Calculated properties

monoclinic Cu2MgSe3SiTe [Cm], (010)-oriented surface, slab thickness = 8.2 Å | PBEsol+U | IP 5.7 eV
tetragonal Al5TiW2 [P4/mmm], Al_{W}^{×} (next to 12 Al), 32-atom supercell, referenced to the pure elements | r2SCAN | E_f 0.4 eV
tetragonal Ag2CdS4Si [I-42m], (100)-oriented surface, slab thickness = 5.5 Å | HSE12 | IP 6.8 eV
monoclinic FO3SeY [P2_1/c], (001)-oriented surface, slab thickness = 7.0 Å | HSE06 | computed electronic band gap 6.1 eV
trigonal Mg3Nb6O11 [P-3m1], As_{O} (next to 1 Mg and 3 Nb), 1 of 22 replaced | HSE06 | substitutional energy 6.2 eV
rhombohedral Ta3W [R-3m], (0001)-oriented surface, slab thickness = 4.7 Å | r2SCAN | surface energy γ 3.2 J m-2
trigonal Cd2Mg2S3Te [P3m1] | HSE06 | computed widest band gap in the vicinity of the Fermi level 1.054 eV | computed electronic gap between occupied and empty levels 1.054 eV
orthorhombic Al4GeO10Si [Amm2], V_{Al}^{×} (site 1 of 2), 48-atom supercell, referenced to the pure elements | PBEsol (remark: doubtful) | E_f 12.5 eV
tetragonal CdK2S4Sn [I-42m], (100)-oriented surface, slab thickness = 15.4 Å | HSE06 | computed direct band gap 3.364 eV
monoclinic Ag5Cu2 [C2/m], (100)-oriented surface, slab thickness = 4.7 Å | PBEsol | E_vac − E_F 4.5 eV
W2Mo8Cr [C2/m], (100) surface, 22.9 Å film | HSE06 | DOS within ~0.2 eV of E_F 0.495 states/eV per atom
12H polytype of CdI2 [P-3m1], ultrathin sheet, 1L | HSE06+D3 | EA 3.5 eV
L12 AuCu3 [Pm-3m], Nb_{Cu}, 1 of 24 replaced | r2SCAN+SOC | substitutional energy 1.0 eV
hexagonal SrZn2 [P6/mmm], Ga_{Zn}, 1 of 24 replaced | PBEsol | substitutional energy -0.5 eV
MgCu6Zn6 [P6/mmm], neutral Mg-on-Zn antisite (15-fold site), 39-atom cell | PBEsol | DOS within ~0.4 eV of E_F 0.280 states/eV per atom
orthorhombic Al2Ga2MgO8Zn [Imm2] | evGW0@r2SCAN | computed electronic band gap 6.3 eV
tetragonal ClCsF [I4/mmm], (110)-oriented surface, slab thickness = 12.0 Å | r2SCAN+SOC | IP 6.3 eV
zinc-blende CdSe [F-43m] | r2SCAN | computed direct band gap 1.024 eV; vs experiment: band gap = 1.7 eV (sphalerite, 300 K, direct)
Ti4GaC2S [P-6m2] | LDA | DOS within ~0.4 eV of E_F 0.354 states/eV per atom
BaTiSe3 [P3m1], (11-20) surface, 9.0 Å film | PBEsol | EA 3.2 eV
tetragonal PdRh2Zn9 [P4/mmm], V_{Pd}^{×}, 48-atom simulation cell | r2SCAN | average nearest-neighbor outward relaxation at the defect site -0.030 Å | maximum displacement of a host atom from its unrelaxed position 0.072 Å
tetragonal AgBaNaSe4Sn [I-4], (100)-oriented surface, slab thickness = 7.4 Å | HSE06 | ⟨d_NN⟩ 2.685 Å | z_max − z_min of the slab's atomic positions 6.995 Å | separation of the closest pair of atoms 2.494 Å
MgHgI2 [R-3m], (11-20) surface, 8.2 Å film | r2SCAN (remark: doubtful: the cells may differ in a second way, such as a distortion that only some of them made, so their differences needn't come from the stated change) | EA 2.8 eV
tetragonal Nb14WZn [P4/mmm], V_{Nb}^{×} (site 3 of 5), 32-atom supercell, referenced to the pure elements | r2SCAN+D3(BJ)+SOC (remark: doubtful: it includes the strain energy of another functional's geometry) | E_f 2.5 eV